Computed values

Calculations on Cu2ReMoO6 (space group R-3) with PBE+U yield a theoretical E_gap of 0.00 eV.

With AM05, we obtain for ordered Mg0.75Cd0.25O (space group Pm-3m, cubic) (-1.5% biaxial strain in the (111) plane) a theoretical E_gap of 1.18 eV.

Calculations on c-boron nitride (-2% biaxial strain in the (001) plane) with PBE yield a theoretical E_gap of 4.22 eV. When unstrained BN (cubic, F-43m) is measured, the band gap is 6.4 eV.

Calculations on Al1 As4 Ga1 In2 (space group Pmm2, orthorhombic) (+1.2% biaxial strain in the (010) plane) with HSE06 yield a theoretical E_gap of 0.92 eV.